DFT results

## ordered PbHf0.5Ti0.5O3 in P4/mmm
PBE results
hole mass (harmonic mean over directions): 0.437 m_e

## AlGa2As3 in I-4m2
r²SCAN results
hole mass (harmonic mean over directions): 0.173 m_e

## Tl3AsSe3 in R3m
rSCAN results
hole mass (harmonic mean over directions): 0.440 m_e

## Tl2CdSnTe4 in I-42m
PBE results
hole mass (harmonic mean over directions): 0.444 m_e

## Cs2HfF6 in P-3m1
revPBE results
hole mass (harmonic mean over directions): 2.642 m_e

## Sc2ZnSnO6 in P-6m2
RPBE results
hole mass (harmonic mean over directions): 4.481 m_e

## SrO in P4/nmm
rev-vdW-DF2 results
remark: doubtful
hole mass (harmonic mean over directions): 1.465 m_e

## CsRbPtI6 in F-43m
revTPSS results
remark: doubtful
hole mass (harmonic mean over directions): 0.885 m_e

## ordered Cd0.5Zn0.5F2, ultrathin sheet, uniaxial ε = +3.6% along the shortest lattice translation
PW91 results
hole mass (harmonic mean over directions): 3.102 m_e

## Ga3AlO6 in Cm, -1.2% uniaxial strain along [010]
PBE results
remark: doubtful
hole mass (harmonic mean over directions): 3.986 m_e

## ordered Hf0.5Zr0.25Ti0.25O2 in Pmm2
PBEsol results
hole mass (harmonic mean over directions): 1.624 m_e

## hexagonal diamond Si, biaxially strained by +4.5% in the (0001) plane
SCC-DFTB (tight binding) results
hole mass (harmonic mean over directions): 0.130 m_e
energy relative to the unstrained cell: 53.93 meV/atom
mean in-plane stress, positive in tension: 8.830 GPa
measured: unstrained Si (Fd-3m): hole mass = 0.49 m_e (300 K)

## anti-CdCl2-type Cs2O, biaxially strained by -0.75% in the (0001) plane
revPBE+D3(BJ) results
hole mass (harmonic mean over directions): 2.422 m_e
energy relative to the unstrained cell: 0.384 meV/atom
mean in-plane stress, positive in tension: -0.249 GPa

## NaLaTi2O6 in Amm2
r²SCAN results
remark: doubtful
hole mass (harmonic mean over directions): 1.291 m_e

## ordered W0.25Mo0.75S2 in Imm2
GLLB-SC results
hole mass (harmonic mean over directions): 0.690 m_e

## ordered BaHf0.25Zr0.75O3 in Im-3m, biaxially strained by -2% in the (001) plane
LDA results
hole mass (harmonic mean over directions): 1.143 m_e
energy relative to the unstrained cell: 15.72 meV/atom
mean in-plane stress, positive in tension: -8.934 GPa

## ordered Li3P0.5As0.5 in P-6m2, biaxially strained by +3% in the (10-10) plane
optB86b-vdW results
hole mass (harmonic mean over directions): 0.483 m_e
energy relative to the unstrained cell: 7.076 meV/atom
mean in-plane stress, positive in tension: 2.544 GPa

## Ge2O3 in Cmcm
rev-vdW-DF2 results
hole mass (harmonic mean over directions): 1.701 m_e
shear modulus (Hill average): 50.40 GPa
Young's modulus (Hill average): 119.1 GPa
Poisson's ratio (Hill average): 0.182

## rocksalt MgO, at a pressure of 1.5 GPa
PBE results
hole mass (harmonic mean over directions): 0.856 m_e

## CrCl2 in Pnn2, biaxially strained by -1.6% in the (001) plane
PBEsol results
hole mass (harmonic mean over directions): 4.945 m_e
largest spin moment on one atom: 3.239 μB
energy relative to the unstrained cell: 0.979 meV/atom
mean in-plane stress, positive in tension: -0.458 GPa
measured: unstrained CrCl2 (distorted rutile, Pnnm): ordered moment = 3.86 μB (for Cr)

## Al4PAs3 in Pmm2
LAK results
remark: doubtful
hole mass (harmonic mean over directions): 0.346 m_e

## Mg2SSe in Cm
LDA results
hole mass (harmonic mean over directions): 0.602 m_e

## LaScAl2O6 in Imm2
revTPSS results
hole mass (harmonic mean over directions): 1.065 m_e

## AlB3N4 in Imm2, at a pressure of 1 GPa
revPBE+D3(BJ) results
remark: doubtful
hole mass (harmonic mean over directions): 1.137 m_e

## HfZr2O6 in P-3m1, at 2 GPa
PBE results
hole mass (harmonic mean over directions): 0.720 m_e

## ZrSnS2Se2 in P3m1
PBE+D3(BJ) results
hole mass (harmonic mean over directions): 0.324 m_e

## ordered BaSc2Zr0.5Ti0.5O6 in Pm
BLYP results
remark: doubtful
hole mass (harmonic mean over directions): 1.855 m_e

## ordered W0.25Mo0.75O3 in Pm, +2.4% [100] uniaxial strain, lateral dimensions fixed
rev-vdW-DF2 results
hole mass (harmonic mean over directions): 1.847 m_e
energy relative to the unstrained cell: 3.386 meV/atom
uniaxial stress, positive in tension: 3.697 GPa

## ordered In0.4Ga0.2Al0.4P in Cm, biaxially strained by +1.5% in the (100) plane
PBEsol results
hole mass (harmonic mean over directions): 0.244 m_e
energy relative to the unstrained cell: 4.525 meV/atom
mean in-plane stress, positive in tension: 2.184 GPa

## ordered CsGeBr1.5I1.5 in Cm
PBE+D3(BJ) results
hole mass (harmonic mean over directions): 0.058 m_e

## Pb2SnTiO6 in I4mm
PBEsol results
hole mass (harmonic mean over directions): 0.613 m_e

## AlH3 in R-3c, uniaxial strain ε = +2% along [0001]
PBEsol results
hole mass (harmonic mean over directions): 1.052 m_e
energy relative to the unstrained cell: 0.904 meV/atom
uniaxial stress, positive in tension: 2.325 GPa